unsaturated bond on a Ga atom bonded to three N atoms, close to the interface of HfO2 on GaN(0001), 0.7 Å into the GaN from interface 1, the Ga face, (0001), of GaN against HfO2, total charge 0, reaction: Ga-H + HF → Ga-F + H2 by HSE (remark: one path at one site in one model; not checked against measurements) → E(initial) w.r.t. isolated passivated site (q = 0) + gas-phase HF 0.16 eV, energy of the transition state with respect to a lone neutral passivated site and a free HF molecule 0.75 eV, final-state energy minus the summed energies of the separate neutral passivated site and gas-phase HF molecule -0.31 eV, ΔE_rxn (separated reactants → separated products) -0.87 eV